The (001) surface of BaMoO4 (C2/m) (ending in O (out of BaO3) over O, from the bulk band edges) was studied in r2SCAN, where its VBM depth below vacuum equals 7.85 eV. A (110) slab of CaFeOSe (Cmc21, no. 36) (outermost layer CaSe, subsurface CaSe, from the bulk band edges) was studied in r2SCAN, where its VBM depth below vacuum equals 3.82 eV. A (101) slab of Al2SbAs (I-42d, no. 122) (outermost layer a half-occupied layer of Al, subsurface Sb, from the bulk band edges) was studied in r²SCAN+rVV10, where its VBM depth below vacuum equals 5.08 eV. Within HSE06, a (101) slab of Ti2Pt2GaSb (I-42d, no. 122) (outermost layer Pt, subsurface TiSb, Pt and TiGa, from the bulk band edges) is found to have a VBM depth below vacuum of 4.80 eV.